Computed values

crystal; symmetry; system; theory; remark; result; lab value
monoclinic Ag₂CdSiSTe₃; Cm, monoclinic; Cm ordering, 67% unlike pairs; CAM-B3LYP; -; calculated band gap 3.72 eV; -
monoclinic MgV₃O₈; C2/m, monoclinic; -; HSE06; -; largest spin moment on one atom 0.970 μB; -
LiNbO3-type MgTiO3; R3c; +1% biaxial strain in the (0001) plane; r2SCAN; -; calculated band gap 3.88 eV; unstrained MgTiO3 (geikielite, R-3): band gap 3.7 eV
V2Nb2C3; C2/m; -; r2SCAN; -; density of states within about 0.2 eV of the Fermi level 0.455 states/eV per atom; -
Cr3Si-type V₃Pt; -; +2% biaxial strain in (001), no Poisson relaxation; LDA; -; density of states within about 0.2 eV of the Fermi level 1.539 states/eV per atom; -
rhombohedral MgLu₂SiO₆; R3̄, rhombohedral; -; MACE-MPA-0 (machine-learned potential); -; lowest optical phonon at the zone centre (negative if imaginary) 91.29 cm⁻¹; -
rhombohedral SrReF₆; R3̄m, rhombohedral; -; DD-RSH-CAM; -; largest spin moment on one atom 1.886 μB; -
tetragonal CsRb₂AsO₄; I4̄2m, tetragonal; -; r2SCAN; -; formation energy -1.84 eV/atom; -
monoclinic Sc₃Ru₂Zn₄; C2/m, monoclinic; -; r2SCAN; -; "density of states within about 0.2 eV of the Fermi level 0.437 states/eV per atom; shear modulus (Hill average) 36.31 GPa; Young's modulus (Hill average) 97.98 GPa; Poisson's ratio (Hill average) 0.349; longitudinal speed of sound in a polycrystal 4.850 km/s; transverse speed of sound in a polycrystal 2.334 km/s"; -
cubic KVCl₆; F4̄3m, cubic; +2% [111] uniaxial strain, lateral dimensions fixed; PBEsol; doubtful; hole mass (harmonic mean over directions) 1.569 m_e; -
spinel CuCr₂Te₄; -; ferromagnetic alignment; LDA; -; largest spin moment on one atom 2.669 μB; CuCr2Te4 (spinel, Fd-3m): ordered moment 3.1118 μB (for Cr, 4.2 K, B site)
monoclinic Ti₃Al₇; C2/m, monoclinic; (001) biaxial strain, ε = -3.6%; r2SCAN; -; "density of states within about 0.2 eV of the Fermi level 0.434 states/eV per atom; energy relative to the unstrained cell 35.66 meV/atom; mean in-plane stress, positive in tension -10.42 GPa"; -
ZrSi2; Cmcm; +2% biaxial strain in the (010) plane; vdW-DF-cx; -; density of states within about 0.2 eV of the Fermi level 0.252 states/eV per atom; -
monoclinic Cd₂Al₃GaTe₈; C2, monoclinic; in the unit cell of Mg₂Al₃GaTe₈; HSE06; -; calculated band gap 2.40 eV; -
tetragonal LiZn₂ScO₄; I4̄2m, tetragonal; -; r2SCAN0; -; calculated smallest direct gap 5.585 eV; -
trigonal Lu₃Cu₃SeS₅; P31m, trigonal; -; PET-OMat-S (machine-learned potential); -; bulk modulus 78 GPa; -